First-principles data

Compound, Symmetry, Method, Remark, LiCrF4–NaCrF4 mixing energy (P2/m endmembers as reference) [meV/atom]
Cr2F8LiNa, Immm, r2SCAN meta-GGA, doubtful: it includes the strain energy of another functional's geometry, 10.11